DFT results

Y<sub>4</sub>Pt<sub>4</sub>GaSn in P4/mnc by PET-OMAD-S (machine-learned potential) → arithmetic mean of the Voigt and Reuss shear moduli 31.33 GPa, Young's modulus E in the Hill approximation 85.40 GPa, highest Γ-point phonon frequency of the simulation cell 199.9 1/cm, ΔE vs. P4/m order -0.912 meV per atom, ν (Hill average) 0.363, polycrystalline longitudinal sound velocity 3.723 km s⁻¹
K<sub>5</sub>PtAuO<sub>2</sub> in P4/mmm by MACE-MPA-0 (machine-learned potential) → arithmetic mean of the Voigt and Reuss shear moduli 10.75 GPa, Young's modulus E in the Hill approximation 27.31 GPa, single-crystal elastic constant C11 34.11 GPa, single-crystal elastic constant C12 6.69 GPa, single-crystal elastic constant C13 10.22 GPa, single-crystal elastic constant C33 64.73 GPa